Computed values

At the Ziman's formula (on r2SCAN's electron-phonon coupling, with PBEsol's spin-orbit correction) level, Ta$_2$WRe (Cmmm, orthorhombic) (spin-orbit: if heavy) shows a rise of the phonon-limited resistivity with temperature at 300 K in r2SCAN, with any correction for spin-orbit coupling of 0.364 % per K. At the Ziman's formula (on r2SCAN's electron-phonon coupling, with PBEsol's spin-orbit correction) level, Mg$_2$PtAg (Fm$\bar{3}$m, cubic) (spin-orbit: if heavy) shows a rise of the phonon-limited resistivity with temperature at 300 K in r2SCAN, with any correction for spin-orbit coupling of 0.352 % per K.